First-principles data

Within r²SCAN, Fe2Mn6V7 in P4/mmm is found to have a shear modulus of 88 GPa and an elastic modulus of 204 GPa. Within r²SCAN, CoScC2 in Amm2 is found to have a magnetic moment per atom of 0.00 μB/atom. Ge2TeSe in R3m was studied in r²SCAN+rVV10, where its calculated density equals 5.84 g cm⁻³, its energy above the lowest-energy combination of other phases equals 53 meV/atom and its cohesive energy of the solid equals 3.43 eV per atom. Sn4Au4Zr3 in Immm was studied in r²SCAN, where its cell volume per atom equals 21.5 Å^3/atom. Mo3HSF23 in P42mc was studied in optB86b-vdW, where its ΔHf equals -2.31 eV per atom. WPb12NaS14 in R-3 was studied in r²SCAN+rVV10, where its cell volume per atom equals 25.3 Å^3/atom. Within r²SCAN+D4, C32H34BO4N(100) in P1 is found to have a surface formation energy of 0.10 J/m2. Ti7HfRb32O32 in P1 was studied in r²SCANh, where its magnetic moment per atom equals 0.00 μB/atom. A neutral vacant silver site in Bi2AgCuNa4 in C2/m was studied in r²SCAN+rVV10, where its vacancy-induced change in total magnetic moment equals 0.96 μ_B. V5Te6 in C2/m was studied in r²SCAN+rVV10 (remark: the magnetic order is undecided), where its magnetic moment per atom equals 0.00 μB/atom. Within r²SCAN+rVV10, GaZnAsTe(0001) in P-3m1 is found to have a surface formation energy of 0.15 J/m2. Within r²SCAN, GaFe8(11-26) in R-3 is found to have a work function φ of 4.07 eV.